compound  symmetry  case  theory  remark  result
Si(100)(2×1) with H–Si–Si–H dimers after taking up 2.5 × 10¹⁴ HCl/cm²  -  recoil ejection of Cl from the surface, PKA: outermost Cl with 1 Cl–Si bond to the surface, E_PKA = 4.792 eV, direction: outward normal, cell: 1.18 nm², temperature: 0 K, one trajectory  r²SCAN molecular dynamics  -  maximum restoring force on the Cl atom 2.73 eV/Å; height of the Cl atom above its initial position when the force peaks 2.12 angstrom; off-normal angle of the Cl2(SiH) trajectory as it gets clear of the surface 47 deg; lateral center-of-mass kinetic energy of Cl2(SiH) upon detachment from the surface 0.13 eV; internal kinetic energy of Cl2(SiH) at the moment of escape 0.76 eV; slab kinetic energy as Cl2(SiH) clears the surface 0.31 eV
clean (111) facet of Cu  -  reaction Ru(EtCp)2 → C14H17Ru* + H* (by C-H scission; Ru(EtCp)2 = bis(ethylcyclopentadienyl)ruthenium) at a full inhibitor layer of pyridine (bound by pyridine → C5H4N* + ½ H2; 4.7 per nm²), less one molecule per cell,, 1.48 nm² periodic slab model  rev-vdW-DF2//r²SCAN+rVV10  not checked against measurements; an unconfirmed saddle  apparent activation energy relative to the separated reactants 1.45 eV; activation barrier from the adsorbed state 2.25 eV; change in transition-state energy due to the inhibitor (inhibited − uninhibited, most favorable site on each) 1.11 eV
alpha-quartz silicon dioxide  -  Hf–H defect pair (Hf_Si–H_i), total magnetization (μB): 0 for q = +1, 1 for q = 0  HSE06 + one-dimensional multiphonon theory  one charge is never the lowest (negative U); from an extrapolated curve; near or past the s-wave limit, so it only shows fast capture; depends on where the coupling is taken; such values missed their lab check badly, and real capture can be far faster  direct nonradiative multiphonon electron capture cross section at T = 300 K, initial charge state +1 8.5e-13 cm²; direct nonradiative multiphonon electron capture cross section at T = 150 K, initial charge state +1 1.3e-12 cm²; direct nonradiative multiphonon electron capture cross section at T = 450 K, initial charge state +1 7.3e-13 cm²; electron trapping coefficient at 300 K via direct multiphonon emission, trap charge state +1 prior to capture 1.4e-05 cm³/s; local Arrhenius activation energy of the electron-capture cross-section σn at about 300 K, trap charge +1 before capture -0.01 eV
molybdenum (Mo)  Im-3m  vacancy-trapped carbon, C coordinated by 5 Mo, vacancy formation energy included, C from CH4 releasing H2  PBEsol on rescaled r²SCAN geometries  not checked against measurements  solution energy E_sol excluding zero-point energy 3.96 eV; solution energy including r2SCAN zero-point energy 3.41 eV
non-crystalline Ga-Zn oxide of metal composition Ga:Zn = 1:5  -  Zn atom (neighbours O at 1.90, 1.90, 2.09 and 2.13 Å; nearest metal Ga at 2.74 Å; 2.23 Å from the defect) at an O vacancy (charge +1; the missing O was bonded to 1 Ga and 3 Zn; nearest metals Ga at 1.5 Å, Zn at 1.9 Å, Zn at 2.2 Å, Zn at 2.3 Å and Zn at 3.4 Å)  HSE06 on r²SCAN geometries  a learned potential made the glass; this form is never the stable one in HSE06  atomic s spin population ρs in the PAW sphere -0.002 electrons; spin-up minus spin-down p occupancy of the atom's PAW sphere 0.001 electrons; d spin density integrated over the atom's PAW sphere 0.008 electrons
diamond-cubic germanium  Fd-3m  B interstitial (B_i), under the most favourable growth conditions for the dopant, Δμ_B = -0.02 eV relative to the elemental phase  r²SCAN with HSE06 band edges  an unsure finite-size correction; a lower state may be missing; not checked against measurements  charge-state 0 formation energy (EF at the VB maximum) 4.28 eV; charge-state -1 formation energy (EF at the VB maximum) 4.76 eV
single Cu atom on unsupported 1H-phase WS2 monolayer with a W vacancy and three of the S atoms bonded to it also missing, cut from the upper face  -  -  RPBE on r²SCAN+rVV10 geometries  not checked against measurements; leaving the opening costs more  permeation barrier through the sheet from the upper side, relative to the adsorption site where the atom lands 0.01 eV; activation energy for passing through the sheet from below, starting from the landing site 0.00 eV
isolated Hf atom on substrate-free 1H-WS2 single layer with a through-thickness S divacancy, one S atom missing from each face at the same lateral site  -  -  rev-vdW-DF2 on r²SCAN+rVV10 geometries  not checked against measurements  cross-layer diffusion barrier starting at the landing site 5.20 eV
OH/NH-covered β-Si3N4(0001), with 6.0 OH nm⁻² and 6.0 NH nm⁻²  -  reaction O-H* + RuCpEt(CO)2 → O-Ru(C5H5)(CO)2* + C2H6 (RuCpEt(CO)2 = dicarbonyl(cyclopentadienyl)(ethyl)ruthenium), 1.50 nm² periodic slab model  optB88-vdW//r²SCAN+rVV10  r2SCAN+rVV10 missed its lab check on barriers; the slab has a lower form  activation barrier from the adsorbed state 1.30 eV; apparent activation energy relative to the separated reactants 0.47 eV
Ti(C6H6)2 adsorbate on (021)-oriented C49 TiSi2 terminated by its Si plane (lattice constants a < c < b)  -  -  RPBE//rev-vdW-DF2  the same calculation in rev-vdW-DF2 missed its lab check  adsorption energy, with more negative values meaning stronger binding 0.12 eV; E_form (ref. Ti(s), CH4(g), H2(g)) 14.57 eV
complex of Cr_Mo and a nearby H adatom in unsupported monolayer 2H-MoS2  -  -  r²SCAN+rVV10  not checked against measurements  Eb for neutral pair from neutral constituents (positive means attraction) 0.85 eV
CH2CHCH2* + O* → CH2CHCH* + OH* step on the (0001) surface of Co  -  -  optB88-vdW//rev-vdW-DF2  not checked against measurements  reaction energy with each species adsorbed separately 0.33 eV
C-type yttrium(III) oxide  -  substitutional Ge on the Y site (Ge_Y), charge +1, on the Y site with 6 O at 2.25 to 2.33 Å, atom: O with 1 Ge at 1.82 Å and 3 Y at 2.50 to 2.55 Å, 1.8 Å from the defect  HSE06 ΔSCF on r²SCAN geometries  such values missed their lab check  O 1s core-electron binding energy shift (ΔCEBE) relative to the pristine lattice 1.26 eV
amorphous In-Ga-Zn oxide (In:Ga:Zn = 5:1:3)  -  In atom (neighbours O at 2.07, 2.13, 2.20, 2.24 and 2.29 Å; H at 1.96 Å; nearest metal Zn at 3.02 Å; 1.96 Å from the defect) at interstitial H (charge 0; as H on metal; nearest metals Zn at 1.8 Å, In at 2.0 Å, In at 2.7 Å, Zn at 2.9 Å and Zn at 3.6 Å)  HSE06 on r²SCAN geometries  a learned potential made the glass; the structure isn't a minimum in HSE06; this form is never the stable one in HSE06  atomic s spin population ρs in the PAW sphere -0.004 electrons; spin-up minus spin-down p occupancy of the atom's PAW sphere 0.008 electrons; d spin density integrated over the atom's PAW sphere 0.020 electrons
the reactant complex of the gas-phase reaction Si(OCH3)3(CH2CH2CH3) + Si(CH3)(OSiH3)3 → Si(CH3)(OCH3)2(CH2CH2CH3) + Si(OCH3)(OSiH3)3  -  singlet; second reactant: a molecular model of a methyl; surface modeled: a low-k organosilicate  ωB97X-D3(BJ)  -  length of the Si–O bond that is cleaved in the reaction 1.63 angstrom; Mayer bond order (MBO) of the Si–O bond cleaved during the reaction 1.19; length of the Si–C bond that is cleaved in the reaction 1.84 angstrom; Mayer bond order (MBO) of the Si–C bond cleaved during the reaction 1.24; Si–C distance (bond formed in the reaction) 4.56 angstrom; Si-C Mayer bond order (bond formed by the reaction) 0.00
a-Ta2O5 slab with 4.7 surface OH per nm²  -  reaction C2H3O2* + H2 → AcOH + H* at a full inhibitor layer of acetic acid (bound by AcOH + OH* → C2H3O2* + H2O; 3.9 per nm²), 10 Pa gas pressure, 1.27 nm² cell  transition-state theory on ωB97M-V//r²SCAN+rVV10  r2SCAN+rVV10 missed its lab check on layers' densities and losses; one patch of a glass that a learned potential made; the loss may only thin the layer; the reference surface relaxed to a lower form; the slab has a lower form  log10 of the net rate per site in s⁻¹ at 150 °C, ignoring competing reactions -15.7; log10 of the net rate per site in s⁻¹ at 250 °C, ignoring competing reactions -11.4; log10 of the net rate per site in s⁻¹ at 350 °C, ignoring competing reactions -8.5; log10 of the net rate per site in s⁻¹ at 450 °C, ignoring competing reactions -6.4
amorphous oxide with a metal composition of In:Ga:Zn = 1:1:4  -  O atom (neighbours Zn at 1.91 Å (which has 4 O), Zn at 1.99 Å (4 O), Zn at 2.06 Å (4 O), In at 2.17 Å (6 O)), pristine, quenched model 2  r2SCAN meta-GGA  not checked against measurements; a learned potential made the glass  O 1s binding energy shift in the initial-state approximation, relative to the O mean in the pristine film 0.32 eV
InGaZnO4 (amorphous, quench rate = 3 K/ps)  -  O atom (neighbours Zn at 1.96 Å (which has 4 O), In at 2.04 Å (4 O), In at 2.13 Å (6 O), Zn at 2.15 Å (3 O); 2.62 Å from the defect) at an O vacancy (charge 0; the missing O was bonded to 1 In, 1 Ga and 2 Zn; nearest metals Zn at 1.7 Å, Ga at 1.8 Å, Zn at 2.3 Å, In at 2.4 Å and Zn at 2.9 Å)  r2SCAN meta-GGA  such values missed their lab check; a learned potential made the glass  ¹⁷O C_Q -3.43 MHz; quadrupolar asymmetry 0.78
t-Hf0.5Zr0.5O2:Er (P42/nmc) with 6.25% Er on the cation sublattice and 1.56% charge-compensating V_O on the O sublattice  -  epitaxial constraint: polar phase (001), biaxial strain -2%, orientation of lowest energy for this phase, 1 SQS, Hf15Zr15Er2O63  r²SCAN+rVV10  -  crystal density 8.545 g/cm3; effective polar-mode frequency 235 cm^-1
gas-phase dissociative ionization e⁻ + GeCl3(OSiMe3) → GeCl2(OSiMe3) + Cl⁺ + 2 e⁻  -  -  ωB97M-V//ωB97X-D3(BJ)  not checked against measurements  thermochemical onset at 0 K 16.89 eV
cation-vacancy-compensated O-doped zinc blende Al0.75Sc0.25N (O on 12.5% of anion sites, vacancies on 4.17% of cation sites)  -  0 GPa, Al34Sc12N42O6 quasirandom supercell, single configuration  r²SCAN+rVV10  -  ECN of O 2.8; mean bond length around O 1.862 angstrom
elementary step cyclo[C(CCH2)CCCHCH]_ads → CH2CC(C)CHCHC_ads at the Ni/Si-terminated NiSi(111) surface  -  -  rev-vdW-DF2  not checked against measurements  reaction energy with each species adsorbed separately 1.13 eV
TS1 structure for attack of HF on Ga(OH)2(H2O)-PH2 (a molecular model of GaP) leading to Ga–P cleavage in water  -  1 further explicit water, etchant at 1 mol/L, a path on which the metal first binds the new group; at this point: Ga-F forms and 2 H transfers  B3LYP-D4/C-PCM  -  Ga–P distance to the leaving group 2.338 angstrom; magnitude of the imaginary wavenumber 221 cm^-1; internuclear distance of the nascent Ga–F bond 2.298 angstrom; angle between the forming bond and the leaving-group bond 89 deg
clean (110) facet of W  -  reaction C2H5O* + H2O → EtOH + OH* at a full inhibitor layer of ethanol (bound by EtOH → C2H5O* + ½ H2; 6.7 per nm²), 1.48 nm² periodic slab model  rev-vdW-DF2//r²SCAN+rVV10  r2SCAN+rVV10 missed its lab check on layers' densities and losses; the gaseous product is hardly bound there  reaction energy before product desorption, relative to the separated reactants -0.40 eV